{"compound": "LaCuMgS₃", "space_group": "Cmcm", "method": "r2SCAN+rVV10", "mass per unit volume [g/cm³]": 4.69, "energy relative to competing phases [meV atom⁻¹]": 18, "E_coh per atom [eV/atom]": 4.92}
{"compound": "CrGeO₄", "space_group": "I4₁md", "method": "r2SCAN+rVV10", "mass per unit volume [g/cm³]": 5.61, "energy relative to competing phases [meV atom⁻¹]": 25, "E_coh per atom [eV/atom]": 5.25, "electronic DOS g(E_F) [per eV per atom]": 0.09}